{"formula": "HfO2", "sg": "Pca21", "case": "Ti on Hf's site next to a vacancy of Hf", "xc": "HSE06 hybrid DFT", "remark": "the host may rearrange around Ti_Hf–v_Hf(-1); Ti_Hf–v_Hf can rearrange into a lower defect", "M_tot (q = -1) [μ_B]": 1}
{"formula": "diamond cubic Si", "case": "complex of substitutional In and Fe in an interstitial position", "xc": "HSE06 hybrid DFT", "M_tot (q = +1) [μ_B]": 4, "M_tot (q = 0) [μ_B]": 3}
{"formula": "α-quartz SiO₂", "case": "complex of C at the O position and an O vacancy defect", "xc": "HSE06 hybrid DFT", "remark": "C_O–v_O(0) has rearranged away from the named sites; another spin is within 0.1 eV", "M_tot (q = 0) [μ_B]": 2}
{"formula": "alpha-Al₂O₃", "case": "complex of Ga at the Al position and Mg at the Al position", "xc": "HSE06 hybrid DFT", "M_tot (q = +1) [μ_B]": 2, "M_tot (q = 0) [μ_B]": 1, "M_tot (q = -1) [μ_B]": 0}